Computed values

crystal & space group & case & method & remark & result \\
\hline
F* on Al-terminated NiAl(100) & - & 1.5 F atoms/nm², most stable site & RPBE on rescaled rev-vdW-DF2 geometries & the same calculation in rev-vdW-DF2 missed its lab check on pure metals; the clean slab may be magnetic & E$_{ads}$ of F vs. HF(g) − ½ H$_{2}$(g), negative if exothermic -2.04 eV \\
tungsten film growth reaction WCl$_{6}$(g) + 3 CH$_{3}$CH(CH$_{3}$)OH(g) → W(s) + 3 CH$_{3}$C(CH$_{3}$)O(g) + 6 HCl(g) & - & - & r2SCAN+rVV10//rev-vdW-DF2 & this method missed its lab check, putting depositions too far uphill & ZPE-uncorrected reaction energy (electronic energies only) 3.72 eV; reaction free energy at 200 °C with each gas at 1 bar -0.68 eV; reaction free energy at 300 °C with each gas at 1 bar -1.44 eV; reaction free energy at 400 °C with each gas at 1 bar -2.21 eV \\
reaction Zn(C2H5)2(g) + 1/4 [CuCl]4(g) → Cu(s) + Zn(C2H5)Cl(g) + 1/2 C2H4(g) + 1/2 C2H6(g) & - & - & rev-vdW-DF2 & this method missed its lab check, putting depositions too far uphill & ZPE-uncorrected reaction energy (electronic energies only) -1.09 eV; reaction free energy at 200 °C with each gas at 1 bar -1.54 eV; reaction free energy at 300 °C with each gas at 1 bar -1.62 eV; reaction free energy at 400 °C with each gas at 1 bar -1.71 eV \\
surface reaction Ta(HN(CH$_{3}$)$_{2}$)(NH)(ads) → Ta(NH)(ads) + HN(CH$_{3}$)$_{2}$(ads) on N-terminated ε-TaN(10$\bar{1}$1) & - & - & harmonic transition-state theory on RPBE//rev-vdW-DF2 & - & base-10 logarithm of the forward reaction rate constant in s⁻¹ at 200 °C 4.5; base-10 logarithm of the forward reaction rate constant in s⁻¹ at 300 °C 6.1; base-10 logarithm of the forward reaction rate constant in s⁻¹ at 400 °C 7.1; log10(k$_{rev}$/s⁻¹) at 300 °C, per site at unit coverages 4.6 \\
ferroelectric orthorhombic hafnium oxide & - & vacancy-fluorine pair (VO–FO), charge 0, spin 1/2, on the O site with 3 Hf at a mean 2.10 Å and the O site with 4 Hf at a mean 2.18 Å, about C1 symmetry, nucleus: Hf with 5 O at 2.05 to 2.33 Å and 1 F at 2.33 Å, with the most spin & HSE06 & hardly checked against measurements for such a metal; the electron may be partly the host's own; the orbital term is left out, and may be large; the isotropic part lacks core polarization & ¹⁷⁷Hf Fermi contact hyperfine interaction -7.81 MHz; axial part (A∥ − A$_{iso}$)/2 of the ¹⁷⁷Hf hyperfine tensor -4.76 MHz \\
4H-silicon carbide & P6$_{3}$mc, #186 & magnesium-magnesium pair (MgSi–MgSi), 4H polytype, charge 0, spin 2, on the hexagonal site of Si and the quasi-cubic site of Si, about C1 symmetry, nucleus: Si with 4 C at 1.82 to 1.89 Å, 1.82 Å from the atom with the most spin & HSE06 & a state with opposed spins is lower; the ground state is unsure; the isotropic part lacks core polarization & A$_{iso}$(²⁹Si) 9.31 MHz; ²⁹Si anisotropic hyperfine parameter b (with A∥ = a + 2b) -0.52 MHz \\
N on Si's site with added H near the interface of pseudomorphic Si0.75Ge0.25 on Si(001) & - & 7.9 Å into the Si0.75Ge0.25 from interface 1 & HSE06 & one site in one model; shallow levels aren't counted; the passivant doesn't stay bonded at the defect & stable charge state across the Si$_{0.75}$Ge$_{0.25}$ band gap 0.00 e \\
Al_4 cluster on β-Si$_{3}$N$_{4}$(10$\bar{1}$0) with 4.5 NH$_{2}$ and 4.5 NH groups per nm² & - & unreacted with the surface & PBEsol & the same calculation in r2SCAN+rVV10 missed its lab check; may include a change of the surface itself & E$_{upright}$/heaped − E$_{flat}$ 0.37 eV \\
InGaZnO$_{4}$ (amorphous, quench rate = 3 K/ps) & - & Zn atom (bonded to 3 O; 2.45 Å from the defect) at interstitial H (charge -1; as a hydroxyl; nearest metals Zn at 2.5 Å, In at 2.5 Å, Zn at 2.5 Å, In at 2.6 Å and Zn at 2.6 Å) & LAK on r2SCAN geometries & such values missed their lab check; a learned potential made the glass; it may ionize in a larger cell; metals trap two of the electrons, and in HSE06 such forms are almost never as stable as charge +1; includes a lasting rearrangement of the glass & nuclear quadrupole coupling constant C_Q of ⁶⁷Zn 20.6 MHz \\
the reaction cyclo[C(CH2CH3)CH2CH2CH2CH2]* → cyclo[C(CH2CH3)CH2CH2CH2CH]* + H* on Co/Si-terminated CoSi2(110) & - & - & harmonic transition-state theory on RPBE//rev-vdW-DF2 & - & base-10 logarithm of the forward reaction rate constant in s⁻¹ at 200 °C 8.6; base-10 logarithm of the forward reaction rate constant in s⁻¹ at 300 °C 9.4; base-10 logarithm of the forward reaction rate constant in s⁻¹ at 400 °C 10.0; log10(k$_{rev}$/s⁻¹) at 300 °C, per site at unit coverages 8.5 \\
ScF3(100) at its fivefold site & - & ligand transfer F* + Si(CH3)3(NMe2) → NMe2* + SiF(CH3)3, which hands NMe2 to a top Sc atom (originally bonded to 5 F), 1.62 nm² cell & HSE06-D3(BJ)//r2SCAN+rVV10 & not checked against measurements; the product has a lower form & energy of reaction between the separated reactants and the separated products 0.80 eV; desorption energy of the volatile product 1.25 eV \\
cubic GaN (100) slab model (rock salt, Fm-3m, 8 cation layers, no substrate) & - & 2×2 cell, with 2 H2O taken up on each face per 36 Å² cell & r2SCAN+rVV10 & not checked against measurements; it may have no barrier to the lower form; only metastable & interlayer relaxation between cation layers 1 and 2 relative to the bulk (numbered from the surface, averaged over both faces) 18.7 %; interlayer relaxation between cation layers 2 and 3 relative to the bulk (numbered from the surface, averaged over both faces) -0.1 %; interlayer relaxation between cation layers 3 and 4 relative to the bulk (numbered from the surface, averaged over both faces) -0.3 %; interlayer relaxation between cation layers 4 and 5 relative to the bulk (numbered from the surface, averaged over both faces) 0.0 % \\
(Be, Ge) co-doped layered hexagonal GaN with 12.5% Be and 12.5% Ge on the cation sites, layers held flat & - & stress-free, one quasi-random Ga36Be6Ge6N48 cell & r2SCAN+rVV10 & not checked against measurements & unit-cell edge length a 3.228 angstrom; unit-cell parameter c 4.767 angstrom \\
clean α-Al$_{2}$O$_{3}$(0001) surface & - & ordered monolayer of the phosphonic acid C11H26NO3P (R-PO(OH)2 → RPO3H* + H*, R = 11-aminoundecyl, H* on a surface anion), 2.56 molecules per nm², 1 per cell & optB88-vdW on rev-vdW-DF2 geometries & not checked against measurements; protons moved, so the layer isn't quite the equation's product; includes a rearrangement of the surface & SAM formation energy per molecule vs the unfunctionalized surface and gas-phase precursor (negative if exothermic) -5.67 eV \\
anatase titanium dioxide & - & yttrium-yttrium pair (YTi–YTi), charge -1, spin 1/2, about C1 symmetry, nucleus: O with 2 Ti at 2.05 to 2.25 Å and 1 Y at 2.37 Å, with the most spin & HSE06 & - & p-orbital spin population in the atom's PAW sphere 0.713 electrons \\
Hacac adsorbed on Ni/Si-terminated NiSi(010) (axes b < a < c) & - & Hacac: acetylacetone (enol) & detailed balance with unit sticking on rev-vdW-DF2 & this method missed its lab check on binding energies & log10 of the desorption rate constant in s⁻¹ at 200 °C -3.8; log10 of the desorption rate constant in s⁻¹ at 300 °C 0.3; log10 of the desorption rate constant in s⁻¹ at 400 °C 3.2 \\
NH-precovered Mo(110) (10.7 NH per nm²) with adsorbed MoF$_{5}$ & - & 1.12 nm² cell & rev-vdW-DF2 & the layer rearranges into a higher form than its reference, and a lower one may exist; an adsorbed state may be short-lived; it may split as it lands & shortest adsorbate-surface Mo-Mo bond length 2.88 angstrom; minimum adsorbate–surface F–Mo distance 2.10 angstrom; longest Mo–F bond in the adsorbed species 2.22 angstrom \\
P migration (inward) at tetragonal MoSi$_{2}$(112) (Si termination) & - & 1.2 P atoms/nm², from its most stable site on the surface to that up to 2.15 Å deep & r2SCAN+rVV10 on rescaled rev-vdW-DF2 geometries & not checked against measurements; the saddle leads to a state with a displaced host atom & overall energy barrier without zero-point correction 4.91 eV \\
bare Co(0001) slab & - & C atom (bonded to H and 2 N; C-N 1.32 to 1.34 Å) of intact adsorbed 1,2,4-triazole, coverage 1.19 per nm² & RPBE ΔSCF on r2SCAN+rVV10 geometries & not checked against measurements; a charge-transfer final state, so the main line may lie higher & core-level C 1s binding-energy shift (relative to C bonded to H and 2 N in gaseous triazole, 1.32 and 1.34 Å from its heavy neighbours, after adding the adsorbate-free surface's work function) -1.58 eV \\
bare TiN(100) & - & F atom (bonded to C; one of 6 alike) of intact adsorbed hexafluoroacetylacetone (enol), coverage 0.86 per nm² & RPBE ΔSCF on r2SCAN+rVV10 geometries & not checked against measurements; at best metastable, as a reacted form is lower & core-level F 1s binding-energy shift (relative to F bonded to C in gaseous Hhfac, a mean over 6 such atoms, after adding the adsorbate-free surface's work function) -3.68 eV \\
nitrogen vacancy near the Al$_{2}$O$_{3}$/GaN(0001) interface & - & 0.9 Å into the GaN from interface 2, the N face, (000-1), of GaN against Al2O3 & TASK & one site in one model; a lower state of another sort isn't counted; the same calculation in HSE06 missed its lab check & E$_{t}$ − E$_{v}$ (+3/+1), GaN 0.27 eV \\
non-crystalline SiO$_{2}$ with 4.1 surface OH per nm² & - & reaction O-H* + O-SbCl2* → (O)2SbCl* + HCl (later ligand exchange; following O-H* + SbCl3 → O-SbCl2* + HCl; the grafted Sb is bonded to one O of the surface), 1.45 nm² cell & transition-state theory on RPBE//r2SCAN+rVV10 & r2SCAN+rVV10 missed its lab check on barriers; one patch of a glass that a learned potential made; this method's largest rise lies between other states & log10 of the rate constant in s⁻¹ at 100 °C 1.1; log10 of the rate constant in s⁻¹ at 200 °C 3.4; log10 of the rate constant in s⁻¹ at 300 °C 4.9; log10 of the rate constant in s⁻¹ at 400 °C 6.0 \\
zinc blende Zn0.67Mg0.33O with La on 8.33% of the cation sites and compensating vacancies on 4.17% of the cation sites & - & stress-free, one quasi-random Zn26Mg16La4O48 cell & HSE06 on r2SCAN+rVV10 geometries & not checked against measurements & VBM relative to wurtzite, aligned at the anions -0.08 eV; LUMO level relative to the wurtzite phase's LUMO, aligned at the anions -0.06 eV \\
amorphous InZnO_x (In/Zn = 1/5) & - & O atom (bonded to 4 Zn; 2.48 Å from the defect) at an O vacancy with one H 2.2 Å away (charge -1; as H on metal; the missing O was bonded to 4 Zn; the metals nearest to the vacant site are Zn at 1.6 Å, Zn at 1.6 Å, Zn at 1.9 Å, Zn at 2.3 Å and Zn at 3.4 Å) & r²SCAN & not checked against measurements; a learned potential made the glass; it may ionize in a larger cell; metals trap two of the electrons, and in HSE06 such forms are almost never as stable as charge +1; without the cell's charged background, about 0.2 eV higher per unit of positive charge; with the core hole its sign may differ & initial-state O 1s core-level binding energy shift relative to the O average in the defect-free film 0.27 eV; defect-induced initial-state shift in the O 1s binding energy of the same atom -0.39 eV \\